Simulation summary

Crystal, Space group, System, Theory, Remark, Result, experiment
Be8HfTa3, Fmmm, -, GGA-PBEsol, -, formation enthalpy -0.18 eV atom⁻¹, -
Pt3Cu2Al, Cmmm, -, EAM (force field), doubtful: it relaxed to a cell whose proportions differ from the given one's by over 8%, B_0 193 GPa, -
MgSc2SiSe6, R-3, -, SevenNet-l3i5 (machine-learned potential), -, shear modulus (VRH average) 26.85 GPa; isotropic Young's modulus in the Voigt–Reuss–Hill (VRH) scheme 68.59 GPa; elastic stiffness c11 81.43 GPa; elastic stiffness c12 32.70 GPa; elastic stiffness c13 34.83 GPa; elastic stiffness c33 96.64 GPa, -
Ti3VC2P2, P-3m1, "ε_[0001] = +2.4%, uniaxial", PBEsol+DMFT, -, largest local d moment surviving at long times in the paramagnet 0.178 μ_B; largest equal-time local magnetic moment of any d shell 1.787 μ_B; quasiparticle mass enhancement 1/Z 1.123, -
ScGe2BiTe5, P3m1, -2% biaxial strain in the (0001) plane, HSE, -, computed lowest direct band-gap energy E_dir 0.991 eV, -
BaSrScSbO6, R3, with the lattice vectors of BaSrScBiO6, LAK, -, average electron effective mass 0.60 m₀, -
Ga2Al2BAs5, Cm, Cm order with 53% unlike pairs, GGA-PBEsol, doubtful: it relaxed to a cell whose proportions differ from the given one's by over 8%, relative energy taking the Cm atomic ordering with 58% unlike-species pairs as zero 0.067 meV atom⁻¹, -
TiNiSi-type MnCoSi, -, "biaxial ε_∥ = +3%, (001) plane", optB88-vdW, -, electronic DOS in a window of about ±0.4 eV centered on the Fermi energy 0.674 states/eV per atom; spin polarization around the Fermi energy -21.68 %; maximum atom-resolved spin moment 2.959 μ_B, "unstrained MnCoSi (TiNiSi type, Pnma): ordered moment = 2.6 μB (for Mn)"